1. Hf2PdCu2 in P4/mbm, (100) surface plane, 10.2 Å thick: DFT (PBEsol) work function 3.79 eV
2. Sr5Tl3 in Fmmm, neutral H at an interstitial site, 32-atom simulation cell, Sr-rich chemical potentials: DFT (PBEsol) defect formation energy -0.74 eV
3. Y4RuPt3 in P4/mmm, (110) surface plane, 9.7 Å thick: optPBE-vdW (remark: doubtful: it includes the strain energy of another functional's geometry) surface energy 1.31 J/m2
4. Ba2Cu2Cd2S5 in C2/m: DFT (PBEsol) lowest optical phonon at the zone centre (negative if imaginary) 35.50 cm⁻¹
5. Tl4InI5 in Immm, (010) surface plane, 13.7 Å thick: mBEEF ionization energy 5.44 eV
6. VFe2Pt2, thin film exposing the (001) face, thickness ≈ 8 Å, indexed as {110} in the underlying tetragonal cell, Pd substituted for the outermost Pt: DFT (PBEsol) (remark: doubtful) density of states within about 0.2 eV of the Fermi level 1.010 states/eV per atom, spin polarisation near the Fermi level -36.37 %, largest spin moment on one atom 2.713 μB
7. TaMo2S6 in Cm, two-dimensional structure, 1-layer slab: HISS density of states within about 0.2 eV of the Fermi level 0.190 states/eV per atom
8. Mg2PbS3 in P-3m1: PET-OMat-S (machine-learned potential) energy of formation -1.09 eV/atom
9. Hf3Rh3Ni2B in P-62m, neutral Rh-on-Hf antisite, 27-atom cell: HSE06 hybrid DFT density of states within about 0.4 eV of the Fermi level 0.260 states/eV per atom
10. Ag2In2GeO6 in C2/m, N substituting for O (4-fold site), 1 out of 18: HSE06 hybrid DFT computed widest gap near the Fermi level 1.808 eV, computed gap between filled and empty levels 0.000 eV
11. SrRh6As4 in P-6m2: TM density of states within about 0.4 eV of the Fermi level 0.481 states/eV per atom
12. HgZn3Te4 in Cm, (010) surface, 6.5 Å film: BEEF-vdW electron affinity 4.01 eV
13. PtCu3 in Pm-3m, Be substituting for Pt, 1 out of 8: DFT (PBEsol) lattice constant a 3.648 Å, mean distance from the doped site to its 12 nearest neighbours 2.520 Å, change in volume per atom -1.479 %
14. Sn3GeSi6 in R3m: r2SCAN meta-GGA lattice constant a 4.103 Å, lattice constant c 50.45 Å
15. Sn4GeSi3 in P1, neutral Sn vacancy (next to 2 Si and 2 Sn), 32-site supercell: r2SCAN meta-GGA mean outward shift of the defect site's first shell of neighbours -0.634 Å, largest shift of a host atom 2.175 Å
16. LaScNiS3 in P21/m, Cl substituting for S (4-fold site), 1 out of 12: r2SCAN meta-GGA lattice constant a 7.794 Å, lattice constant b 3.813 Å, lattice constant c 8.322 Å, mean distance from the doped site to its 4 nearest neighbours 2.957 Å, change in volume per atom 1.288 %